{"formula": "Pd7SnTe2", "sg": "I4/mmm", "xc": "r2SCAN", "product of resistivity and electron mean free path along the least favourable axis [×10⁻¹⁶ Ω m²]": 25.6}
{"formula": "cubic Zr9Ir7In14", "sg": "Fm-3m", "xc": "r2SCAN", "calculated electronic band gap [eV]": 0.00}
{"formula": "orthorhombic Sr5YZn6", "sg": "Cmmm", "xc": "r2SCAN", "formation energy from the elements [eV per atom]": -0.18}
{"formula": "orthorhombic Zr2TiN3", "sg": "Immm", "xc": "r2SCAN", "bare intraband plasma frequency ħω_p [eV]": 7.55, "lowest bare plasma energy over all polarisations [eV]": 7.16, "first (lowest) plasmon energy [eV]": 15.12, "plasmonic figure of merit −ε′/ε″ at 633 nm": 3.2, "absorptance averaged over the solar spectrum in the opaque limit [%]": 21, "light transmittance τv of a 10 nm layer [%]": 63}
{"formula": "TlNpH2Br8", "sg": "P-1", "xc": "r2SCAN+rVV10", "Vzz at the Tl nucleus [×10²¹ V/m²]": -7.92, "thallium electric field gradient (EFG) asymmetry parameter": 0.31, "Vzz at the H nucleus [×10²¹ V/m²]": 1.67, "hydrogen electric field gradient (EFG) asymmetry parameter": 0.02, "magnitude of CQ(H) [MHz]": 0.115, "highest zero-field quadrupole resonance frequency of the H nuclei [MHz]": 0.087}
{"formula": "monoclinic FeCo2Pt8", "sg": "C2/m", "xc": "r2SCAN", "nearest-neighbour bond length d(Co–Pt) [Å]": 2.64, "nearest-neighbour bond length d(Fe–Pt) [Å]": 2.70}
{"formula": "ZrZnAl", "sg": "P63/mmc", "xc": "r2SCAN", "Zr-4d N(EF) per eV per Zr atom": 0.74, "Zn-3d N(EF) per eV per Zn atom": 0.016, "Al-3p N(EF) per eV per Al atom": 0.13}
{"formula": "monoclinic LaRuZn11", "sg": "C2/m", "xc": "r2SCAN", "Vzz at the La nucleus [×10²¹ V/m²]": -13.3, "lanthanum electric field gradient (EFG) asymmetry parameter": 0.71, "magnitude of CQ(La) [MHz]": 66.3, "highest zero-field quadrupole resonance frequency of the La nuclei [MHz]": 13.4, "Vzz at the Ru nucleus [×10²¹ V/m²]": 2.12, "ruthenium electric field gradient (EFG) asymmetry parameter": 0.12}
{"formula": "triclinic C13H10ClNO3S", "sg": "P-1", "xc": "r2SCAN+rVV10", "elastic constant C45 [GPa]": -1.2, "elastic constant C46 [GPa]": -1.0, "elastic constant C56 [GPa]": -0.6}
{"formula": "monoclinic Rb2Cu2US4", "sg": "C2/m", "xc": "r2SCAN", "Vzz at the Rb nucleus [×10²¹ V/m²]": -3.89, "rubidium electric field gradient (EFG) asymmetry parameter": 0.11, "magnitude of CQ(Rb) [MHz]": 12.5, "highest zero-field quadrupole resonance frequency of the Rb nuclei [MHz]": 6.29, "Vzz at the Cu nucleus [×10²¹ V/m²]": -1.25, "copper electric field gradient (EFG) asymmetry parameter": 0.45}
{"formula": "SrCaTi2O6", "sg": "Cmcm", "xc": "r2SCAN", "hole effective mass along the c axis [m0]": 1.3, "b-axis hole mass mh,b [m0]": 1.4, "hole effective mass along a [m0]": 22}
{"formula": "YCl4", "sg": "C2/m", "xc": "r2SCAN+rVV10", "elastic constant C11 [GPa]": 29.2, "elastic constant C12 [GPa]": 15.6, "elastic constant C13 [GPa]": 7.0, "elastic constant C22 [GPa]": 23.3, "elastic constant C23 [GPa]": 7.3, "elastic constant C33 [GPa]": 6.0}
{"formula": "tetragonal LaY3Ag4", "sg": "P4/mmm", "xc": "r2SCAN", "4d-projected electron count per Ag site in the occupied bands": 9.7, "Ag 4d-band center vs. EF (occupied states) [eV]": -5.18}
{"formula": "tetragonal NaTl2InCl6", "sg": "I4/m", "xc": "r2SCAN+rVV10", "electron band mass [m0]": 0.78}
{"formula": "monoclinic Sc3CoSi3", "sg": "C2/m", "xc": "r2SCAN", "formation energy from the elements [eV per atom]": -0.84}
{"formula": "YPd3S4", "sg": "Pm-3n", "xc": "r2SCAN", "mean Bader basin volume V_Bader of Y [Å³]": 14.4, "mean Bader basin volume V_Bader of Pd [Å³]": 18.1, "mean Bader basin volume V_Bader of S [Å³]": 19.9}